r2SCAN+rVV10 run on Rb2Tm2PuS6 (C2/m) finished: spacing between the uppermost valence band and the next one of like spin = 0.27 eV
DFT-r2SCAN run on BaGa3Ni5 (Cmcm) finished: avg. Bader charge (Ba) = 1.22 e, avg. Bader charge (Ni) = -0.30 e, avg. Bader charge (Ga) = 0.09 e
DFT-r2SCAN run on Ag5Ga (C2/m) finished: ⟨V_Bader⟩(Ag) = 17.3 Å3, ⟨V_Bader⟩(Ga) = 15.5 Å3
DFT-r2SCAN run on Mg4Pd5Pt4 (I4/m) finished: intraband plasma frequency = 3.42 eV, RMS Fermi velocity = 3.72 ×10⁵ m/s, ρλ = 17.7 ×10⁻¹⁶ Ω m², min. plasma freq. = 3.29 eV, maximum Drude plasma frequency = 3.66 eV, ρ × λ (best axis) = 14.0 ×10⁻¹⁶ Ω m²